Compound & Symmetry & Theory & Spin polarisation of the current, negative for the minority spin [%] & Root-mean-square Fermi velocity [10⁵ m/s] & Resistivity times mean free path [10⁻¹⁶ Ω m²] & Resistivity times mean free path, along the best axis [10⁻¹⁶ Ω m²] & Highest plasma frequency of any direction [eV] \\
\hline
Ca$_4$Tl$_3$F$_2$ & I4/mmm, No. 139 & r²SCAN+rVV10 & 0.0 & 6.38 & 18.6 & 12.4 & 5.91 \\